Calculated properties

amorphous SiO2 film surface with an areal OH density of 4.1/nm², inhibitor layer of 1,3-dimethylimidazol-2-ylidene (bound by IMe + H* → C5H9N2*), 1.45 nm² supercell by optB88-vdW//r2SCAN+rVV10 (remark: r2SCAN+rVV10 missed its lab check on layers' densities and losses; one more molecule would fit; one patch of a glass that a learned potential made; the slab has a lower form) -> saturation coverage (until sites run out or further molecules gain over 0.6 eV less than the first) 0.7 molecules per nm²
m-zirconia, indium substitutional on zirconium (In(Zr)), defect charge of -1 by HSE -> on-site force constant of In (softest direction) 14.0 eV/Å², on-site force constant of In (intermediate direction) 17.2 eV/Å², on-site force constant of In (stiffest direction) 18.6 eV/Å²